According to r2SCAN meta-GGA, interfacial diffusion of Zn at the Cu(111)/TaN(0001) coincidence interface with N-terminated WC-type TaN (surface cell ratio 4:3, misorientation 30°, ε1 = -0.6% and ε2 = -0.6% in TaN) (remark: this method missed its lab check; an idealized interface) has an energy of the substitutional Zn above the most stable state of Zn there of 0.00 eV and an energy of the pair of substitutional Zn and a vacancy on Cu sites above the most stable state of Zn there of 0.29 eV.
At the DFT (PBEsol) level, Zn diffusion along the (21-31) twin boundary in hcp Ru (remark: the same calculation in r2SCAN missed its lab check) shows an energy of the substitutional Zn above the most stable state of Zn there of 0.00 eV, an energy of the pair of substitutional Zn and a vacancy on Ru sites above the most stable state of Zn there of 1.12 eV and an energy of the Zn interstitial or interstitialcy above the most stable state of Zn there of 1.21 eV.
At the DFT (PBEsol) level, Zn diffusion in bulk Cu (remark: the same calculation in r2SCAN missed its lab check) shows an energy of the substitutional Zn above the most stable state of Zn there of 0.00 eV and an energy of the pair of substitutional Zn and a vacancy on Cu sites above the most stable state of Zn there of 1.18 eV.